HSE12 predicts that the (001) surface of LiCrGe2O6 (C2/c) (10.2 Å film) has a CBM depth below vacuum of 4.03 eV.
DFT-PBEsol gives copper incorporated on the gallium sublattice in zinc-blende gallium phosphide (1/27 substitution) (remark: doubtful: the moment doesn't fit the electron count, so bands are partly filled on this k-mesh) a total magnetization of the cell of 0.750 μ_B and a maximum spin magnetic moment on a single atom of 0.115 μ_B.
PET-OMAD-S (machine-learned potential) gives Ca3PBr3 (Pm-3m) a longitudinal wave speed cL in a polycrystal of 4.790 km s⁻¹, a transverse sound velocity vt of the polycrystalline aggregate of 2.835 km s⁻¹ and an elastic-constant Debye temperature TD of 308.4 K.
PET-OMAD-S (machine-learned potential) predicts that BaSb2P (C2/m) has a bulk modulus B0 of 34 GPa.
evGW@r2SCAN predicts that InNH5OF4 (P-1) has a theoretical maximum bandgap in the neighbourhood of the Fermi energy of 9.786 eV and a theoretical energy separation between the highest filled and lowest empty states of 9.786 eV.
MACE-MPA-0 (machine-learned potential) predicts that the (001) intermetallic TiPd8 surface (I4/mmm) (7.7 Å thick) has a surface energy γ of 1.68 J m-2.
DFT-PBEsol predicts that tin incorporated on the vanadium sublattice (site 2 of 2) in YInV2O8 (yttrium indium vanadium oxide) (I-4m2) (1/6 substitution) has a ΔE_sub of 6.44 eV.
DFT-r2SCAN gives the (11-20) SrCuO6I surface (P312) (10.3 Å thick) an E_vac − E_VBM of 6.48 eV.
DFT-r2SCAN predicts that the (10-10) surface of Zr3Ti3SiAs2 (P-62m) (17.9 Å film) has a surface energy γ of 1.96 J m-2.
PET-OMat-S (machine-learned potential) predicts that In2AlPAs2 (P-3m1) has an atomic volume of 21.3 Å³ per atom.
r2SCAN+rVV10 predicts that cobalt incorporated on the rhodium sublattice (next to 3 Ir and 9 Rh) in intermetallic IrRh4 (R-3m) (1/28 substitution) has a density of states N(E) averaged over approximately EF ± 0.4 eV of 1.211 states/eV per atom, a spin polarization ratio near the Fermi energy of 1.18 %, a total magnetization of the cell of 2.865 μ_B and a maximum spin magnetic moment on a single atom of 2.141 μ_B.
DFT-r2SCAN predicts that ScPt2Zn (I4/mmm) has a density of states N(E) averaged over approximately EF ± 0.4 eV of 0.299 states/eV per atom.
GW (G₀W₀@HSE06) gives K3OBr (P4/mbm) a theoretical maximum bandgap in the neighbourhood of the Fermi energy of 2.845 eV and a theoretical energy separation between the highest filled and lowest empty states of 2.845 eV.
DFT-HSE06 predicts that the (010) surface of CuSnBiTe3 (P21/m) (8.5 Å film) (remark: doubtful: this k-mesh is coarse for a metal) has a CBM depth below vacuum of 3.73 eV.
r2SCAN+SOC predicts that GaBPSb (Cm) has a density of states N(E) averaged over approximately EF ± 0.4 eV of 0.058 states/eV per atom.
DFT-PBEsol gives aluminum incorporated on the platinum sublattice in Ca3Pt6PdB2 (calcium platinum palladium boride) (C2/m) (1/18 substitution) a density of states N(E) averaged over approximately EF ± 0.4 eV of 0.299 states/eV per atom.
HISS predicts that scandium incorporated on the yttrium sublattice in intermetallic CaY2Pd (P4/mmm) (1/16 substitution) has a density of states N(E) averaged over approximately EF ± 0.4 eV of 0.709 states/eV per atom.
DFT-PBEsol predicts that chromium incorporated on the aluminum sublattice (next to 9 Al and 3 Mn) in gamma2-Mn5Al8 (R3m) (1/16 substitution) has a density of states N(E) averaged over approximately EF ± 0.4 eV of 0.694 states/eV per atom, a spin polarization ratio near the Fermi energy of -13.20 %, a total magnetization of the cell of 2.933 μ_B and a maximum spin magnetic moment on a single atom of 0.978 μ_B.
DFT-r2SCAN gives intermetallic Mg2Cu3Zn (P6_3/mmc) a unit-cell edge length a of 4.999 angstrom and a unit-cell parameter c of 7.967 angstrom.
DFT-HSE06 gives a neutral P vacancy (next to 3 Al and 1 In) in InAl5P6 (C222) (24-atom cell, from the pure elements) (remark: doubtful: it includes the strain energy of another functional's geometry) a defect formation enthalpy ΔHf of 4.00 eV.
DFT-r2SCAN predicts that the (100) intermetallic Nb5Bi surface (Cmmm) (9.2 Å thick) has a surface energy γ of 1.80 J m-2.
DFT-PBEsol gives a (100) film of BaPt2Zn4 (about 8 Å thick (on the ordered crystal's own axes), with Cd for the outermost Zn) a density of states N(E) averaged over approximately EF ± 0.2 eV of 0.355 states/eV per atom.
DFT-PBEsol gives Fe4Co4Pt (Imm2) a formation energy from the elements of 0.02 eV/atom.
DFT-r2SCAN predicts that lutetium incorporated on the tantalum sublattice (6-fold site) in epsilon-tantalum nitride (P-62m) (1/18 substitution) has a ΔE_sub of -0.78 eV.